First-principles data

r2SCAN+rVV10 predicts that polar orthorhombic (Pca21) ZrO2 with Al on 12.5% of the cation sites and compensating vacancies on 3.12% of the O sites, with the dopants filling adjacent cation planes in turn, normal to the polar phase's b axis (stress-free, Zr28Al4O62 cell) (remark: the polar phase is strongly distorted) has a volume per cation of 33.19 Å³ and a mean polar off-site displacement of the anion sublattice from fluorite of 0.148 Å. DD-PBE0 on HSE06 geometries predicts that a complex of a substitutional Al atom and a substitutional Au atom in diamond cubic elemental silicon (charge +1, spin 1/2, about Cs symmetry, nucleus: Si with 3 Si at 2.34 to 2.36 Å and 1 Al at 2.42 Å, 6.13 Å from the atom with the most spin) (remark: the isotropic part lacks core polarization) has an A_iso(²⁹Si) of -14.4 MHz and an anisotropic ²⁹Si hyperfine constant b (A∥ = a + 2b) of -5.69 MHz. r2SCAN+rVV10 predicts that the band of the twist of NH2 bonded to two Si (mixed with the Mo-N stretch of N bonded to Mo and Si; one mode per cell) at the reacting site after the step N-H* + MoCl5 → N-MoCl4* + HCl on β-Si3N4(0001) surface terminated with 6.0 NH2 and 6.0 NH per nm² (1.5 nm² cell) (remark: the product may have lower forms) has a fraction of the band's vibrational character from the assigned motion of 41 %. r2SCAN + SOC + Boltzmann transport with a constant mean free path gives Y2Ir3Ge5 (space group Ibam) (r2SCAN structure, axes c < a < b) (remark: the same calculation in r2SCAN missed its lab check) an apparent carrier density 1/(e·abs(⟨R_H⟩)) at 295 K of 1.71 ×10²² cm⁻³ and a μ_H/λ at 295 K (mean free path λ in nm) of 0.984 cm2/V·s. PBEsol gives the band of the antisymmetric N-C stretch of CH3 bonded to N (mixed with the skeletal bend at Si bonded to C, two N and O; the higher in wavenumber of 2 such; one mode per cell) at the reacting site after the step O-H* + SiMe2(NMe2)2 → O-SiMe(NMe2)2* + CH4 on α-cristobalite SiO2(101) surface with 4.9 single silanol groups per nm² (1.6 nm² cell) (remark: not checked against measurements; the product may have lower forms) an IR intensity per cell with the field normal to the surface of 15 km/mol. HSE06 ΔSCF on r2SCAN geometries predicts that an In atom (neighbours O at 2.06, 2.09, 2.17, 2.21, 2.22 and 2.31 Å; nearest metal Ga at 3.26 Å) in amorphous oxide with a metal composition of In:Ga:Zn = 2:3:1 (defect-free, quenched sample 2) (remark: not checked against measurements; a learned potential made the glass) has an In 3d core-level binding energy shift relative to the In average in the defect-free film of -0.65 eV. r2SCAN+rVV10 predicts that the reaction [C6H5S]* + Ru(tmm)(CO)3 → [C6H5S]Ru(tmm)(CO)2* + CO (Ru(tmm)(CO)3 = tricarbonyl(trimethylenemethane)ruthenium) at a full inhibitor layer of benzenethiol (bound by PhSH → C6H5S* + ½ H2; 2.8 per nm²) on clean TiN(100) (1.78 nm² cell) (remark: not checked against measurements) has a ΔE, separated reactants → adsorbed products of 0.10 eV. HSE06 predicts that polar orthorhombic (Pca21) ZrO2 with Si on 6.25% of the cation sites and uncompensated vacancies on 3.12% of the O sites (stress-free, one quasi-random Zr30Si2O62 cell) (remark: not checked against measurements) has a lattice parameter a of 5.269 Å, a unit-cell parameter b of 5.036 Å and a lattice parameter c of 5.048 Å. HSE06 gives a C dopant on a N site in wurtzite aluminium nitride (charge +1, spin 1, about C1 symmetry, nucleus: Al with 3 N at 1.84 to 1.87 Å and 1 C at 2.06 Å, 2.06 Å from the atom with the most spin) (remark: the isotropic part lacks core polarization) a ²⁷Al isotropic hyperfine coupling constant of -7.48 MHz and an axial part b of the aluminum-27 hyperfine interaction (A∥ = A_iso + 2b) of 7.28 MHz. transition-state theory on rev-vdW-DF2//r2SCAN+rVV10 (no better than guessing on published processes) predicts that the initial uptake of SiCl4 with no inhibitor on clean p(2×2)-reconstructed Si(100) surface with asymmetric dimers compared with amorphous Al2O3 bearing 7.2 OH groups per nm² (precursor at 10 Pa) (remark: this method missed its lab check on sticking probabilities; first steps on ideal surfaces, not a film's selectivity; one patch of a glass that a learned potential made; the limits are for a further step that takes 1 s or no time; the slab has a lower form; this approach missed its lab check on selectivity; uptake on Al2O3 may be too high; uptake on bare Si may be too low) has a decadic logarithm of the rate of uptake on adsorbate-free Si normalised to that on Al2O3 (lower bound, 600 °C) of -2.4 and an upper bound on log10 of the ratio of the uptake rate on bare Si to that on Al2O3 at 600 °C of -1.0. vdW-DF2 predicts that tricarbonyl(2,3-dimethylbutadiene)ruthenium adsorbed on W(110), with half a layer of O in threefold hollows (2×1) (coverage 0.88 per nm², intact) (remark: at best metastable, as a reacted form is lower in r2SCAN+rVV10) has a closest bonding distance of adsorbate C to surface W of 2.22 Å. LAK on r2SCAN geometries predicts that a Ga atom (bonded to 4 O; 3.43 Å from the defect) at an O vacancy holding one H (charge -1; as H on metal; the missing O was bonded to 1 In and 2 Ga; nearest metals Ga at 1.7 Å, In at 1.8 Å, Ga at 2.3 Å, Ga at 3.2 Å and Ga at 3.3 Å) in amorphous oxide with a metal composition of In:Ga:Zn = 1:4:1 (remark: such values missed their lab check; a learned potential made the glass; metals trap two of the electrons, and in HSE06 such forms are almost never as stable as charge +1) has a ⁷¹Ga C_Q of 8.8 MHz.